In experiments on VB2 (P6/mmm), the band gap is 0 eV (a metal, no gap).
Task: estimate the r2SCAN-L result for vanadium diboride [R-3m].
Answer: theoretical band gap E_g 0.00 eV